Simulation summary

Formula; Space group; Case; Method; Remark; Result
wurtzite GaN; #186; complex of an arsenic-for-nitrogen substitution and a calcium-for-gallium substitution, q = +2, S = 1/2, approximately C1 symmetry; r²SCAN on HSE06 geometries; -; "total spin population on the As atoms 0.40 electrons; total spin population on the Ca atoms 0.02 electrons; total spin population on the Ga atoms 0.11 electrons; total spin population on the N atoms 0.47 electrons"
zinc-blende GaAs; F-43m; Au on Ga's site, charge 0, spin 1, about C3v symmetry; HSE06; "the ground state is unsure; sensitive to the k-mesh"; "total spin population on the As atoms 1.44 electrons; total spin population on the Au atoms 0.33 electrons; total spin population on the Ga atoms 0.23 electrons"